Calculated properties

ωB97M-V//ωB97X-D3(BJ) predicts that the gas-phase dissociative electron attachment e⁻ + SnHEt → SnH + C2H5⁻ (remark: not checked against measurements) has a thermochemical threshold at 0 K of 2.34 eV.

ωB97M-V//ωB97X-D3(BJ) gives the gas-phase dissociative electron attachment e⁻ + GeMe2Br2 → GeMeBr2 + CH3⁻ (remark: not checked against measurements) a thermochemical threshold at 0 K of 3.24 eV.

r2SCAN-D4//ωB97X-D3(BJ) gives the gas-phase reaction e + HfCl2(NH2) → NH2⁺ + HfCl2 + 2e (remark: not checked against measurements) a thermochemical threshold at 0 K of 15.73 eV.

CCSD(T)//ωB97X-D3(BJ) predicts that dissociative electron ionisation of an isolated CuF(OH) molecule into Cu(OH)⁺, atomic fluorine and 2 outgoing electrons (remark: not checked against measurements) has a thermochemical threshold at 0 K of 13.19 eV.

B2GP-PLYP-D3(BJ)//ωB97X-D3(BJ) predicts that the gas-phase ion-pair formation e⁻ + Mo(NtBu)2Cl2 → Mo(NtBu)2Cl⁺ + Cl⁻ + e⁻ (remark: not checked against measurements) has a thermochemical threshold at 0 K of 7.89 eV.

r2SCAN-D4//ωB97X-D3(BJ) gives the gas-phase dissociative electron attachment e⁻ + Hf(NHMe)(OMe)3 → Hf(NHMe)(OMe)2⁻ + OCH3 (remark: not checked against measurements) a thermochemical threshold at 0 K of 4.73 eV.

CCSD(T)//ωB97X-D3(BJ) gives the gas-phase dissociative ionization e⁻ + PEt3 → PEt2 + C2H5⁺ + 2 e⁻ (remark: not checked against measurements) a thermochemical threshold at 0 K of 11.12 eV.

r2SCAN-D4//ωB97X-D3(BJ) gives the gas-phase dissociative electron attachment e⁻ + NiMe2 → NiMe + CH3⁻ (remark: not checked against measurements; a ground state's spin is unsure) a thermochemical threshold at 0 K of 2.06 eV.